First-principles data

Q: What does r2SCAN give for RbNiFeF₆ (F4̄3m, No. 216)?
A: The net spin moment is 0.33 μB per atom.

Task: estimate the r2SCAN result for ReAl (Pm3̄m, No. 221).
Answer: bulk elastic modulus 237 GPa

Q: What does r²SCAN+rVV10 give for CsMn(CN)₃ (I4/mmm, No. 139)?
A: The calculated Eg (direct) is 0.93 eV.

Task: estimate the PBE force theorem result for wurtzite MnO (P63mc) (transition: Néel).
Answer: Curie-Weiss temperature ΘCW from force-theorem exchange parameters -1723 K
Measurements on MnO (fcc, Fm-3m) find a Curie-Weiss temperature of -610 K.

Q: What does r²SCAN+D4 give for C2N2S3 (Pnma)?
A: The enthalpy of formation is 0.44 eV/atom.

Q: What does HSE06 give for Li₅MnN₄ (I4̄2m, No. 121)?
A: The calculated Eg (direct) is 1.91 eV.

Task: estimate the HSE06 result for K2AgCuF6 (R3).
Answer: calculated band gap 2.70 eV

Task: estimate the r2SCAN result for GdNi₄B (P6/mmm, No. 191).
Answer: density 9.09 g/cm3, energy above the lowest-energy combination of other phases -29 meV/atom, E_coh 5.24 eV/atom and electronic density of states at the Fermi level N(EF) 0.36 per eV per atom

Q: What does r2SCAN give for ZrPdZn (Pnma, No. 62)?
A: The cell volume per atom is 17.3 A^3/atom.

Q: What does r2SCAN give for CoB2 (P6/mmm)?
A: The calculated band gap is 0.00 eV.

Q: What does PBE give for UOs₂Ga₂ (Fddd, No. 70)?
A: The density is 13.43 g/cm3, the energy above the lowest-energy combination of other phases is 343 meV/atom, the E_coh is 5.55 eV/atom and the electronic density of states at the Fermi level N(EF) is 1.13 per eV per atom.

Q: What does a learned potential, on a structure that the potential relaxed and DFT didn't give for CrSiO₃ (Pnma, No. 62)?
A: The volume after relaxation with a machine-learning interatomic potential instead of DFT is 10.86 A^3/atom, the formation energy from a machine-learning potential on its own relaxed structure without DFT relaxation is -2.586 eV/atom and the MLIP energy above competing phases (MLIP-relaxed structure, no DFT relaxation) is 99 meV/atom.

Q: What does r2SCAN give for Ti₃B₅C (P6̄2m, No. 189)?
A: The calculated band gap is 0.00 eV.

Q: What does r²SCAN+U give for KCr₃O₈ (C2/m, No. 12)?
A: The density is 3.02 g/cm3 and the energy above the lowest-energy combination of other phases is -27 meV/atom.

Q: What does r²SCAN+U give for CuMn₂F₆ (Cmc2₁, No. 36)?
A: The net spin moment is 0.00 μB per atom.

Task: estimate the PBE result for K₃OCl (R3̄c, No. 167).
Answer: density 2.00 g/cm3 and E_coh 2.84 eV/atom

Task: estimate the r2SCAN result for AgCeNSe (P4/nmm, No. 129).
Answer: net spin moment 0.00 μB per atom

Q: What does r2SCAN give for Li₂CoSi₃ (R3̄m, No. 166)?
A: The density is 3.31 g/cm3, the energy above the lowest-energy combination of other phases is 141 meV/atom, the E_coh is 3.84 eV/atom and the electronic density of states at the Fermi level N(EF) is 0.34 per eV per atom.

Q: What does r2SCAN give for CsPt₂In (I4̄2d, No. 122)?
A: The enthalpy of formation is 0.18 eV/atom.

Q: What does PBE give for BaCa3Se4 (P63/mmc)?
A: The enthalpy of formation is -2.01 eV/atom.

Q: What does r2SCAN give for Ti₄Mo₂HgSb (Pmmm, No. 47)?
A: The density is 8.61 g/cm3, the E_coh is 4.27 eV/atom and the electronic density of states at the Fermi level N(EF) is 1.04 per eV per atom.

Task: estimate the HSE06 result for LiCrN₂ (I4̄2d, No. 122).
Answer: calculated band gap 0.14 eV

Q: What does r2SCAN give for CsFe2As2 (I4/mmm)?
A: The cell volume per atom is 24.3 A^3/atom.

Q: What does r2SCAN give for ZrTaB4 (P6/mmm)?
A: The bulk elastic modulus is 278 GPa.

Q: What does r2SCAN give for CsSiF₅ (Pnma, No. 62)?
A: The net spin moment is 0.00 μB per atom.

Task: estimate the PBE result for YCuSi (P6₃/mmc, No. 194).
Answer: shear modulus 58 GPa and elastic modulus 145 GPa

Task: estimate the r²SCAN+rVV10 result for Mg₂NiNF₃ (P4/mmm, No. 123).
Answer: cell volume per atom 10.4 A^3/atom

Task: estimate the DD-r²SCANH with spin-orbit coupling result for Cs2LiPO4 (Cmc21).
Answer: calculated band gap 8.51 eV

Task: estimate the r2SCAN result for α-BaZr(PO4)2 (C2/m).
Answer: density 3.85 g/cm3, energy above the lowest-energy combination of other phases -13 meV/atom and E_coh 6.18 eV/atom

Task: estimate the r2SCAN result for SrZrF₆ (Pmn2₁, No. 31).
Answer: density 4.68 g/cm3, energy above the lowest-energy combination of other phases 11 meV/atom and E_coh 5.75 eV/atom

Q: What does r2SCAN give for ZrMnB₄ (Pbam, No. 55)?
A: The highest magnetic moment on any atom is 1.86 μB, the saturation magnetization is 0.00 T, the absolute spin polarisation at the Fermi level is 0.0 % and the FM stabilisation energy against the most favourable competing order is -8 meV per magnetic atom.

Q: What does PBE give for MgI₂ (P3̄m1, No. 164)?
A: The density is 3.84 g/cm3, the energy above the lowest-energy combination of other phases is -526 meV/atom and the E_coh is 2.44 eV/atom.
Measurements on MgI2 (P-3m1) find a density of 4.43 g/cm³ (hexagonal) and a cohesive energy of 2.52 eV per atom (heats of formation).